| Formula | Theory | Remark | Activation barrier from reactants adsorbed at infinite separation [eV] |
|---|---|---|---|
| CHICO* + O* → CICO* + OH* step on the (0001) surface of Ru | rev-vdW-DF2 | this method missed its lab check; further bonds break past the saddle; the top lies below the separated reactants or products | 1.84 |
| the reaction Ta(CH3O)5* + H* → Ta(CH3O)4* + CH3OH* on Al-terminated Al3Ta(110) | optB88-vdW//rev-vdW-DF2 | the same calculation in rev-vdW-DF2 missed its lab check | 1.78 |